Calculated properties

| Compound | Symmetry | Functional | Density [g cm⁻³] | E<sub>hull</sub> (compound itself excluded from the hull) [meV per atom] | Cohesive energy of the solid [eV/atom] |
|---|---|---|---|---|---|
| orthorhombic InKAs<sub>4</sub> | Fdd2, #43 | r2SCAN meta-GGA | 4.66 | 115 | 2.73 |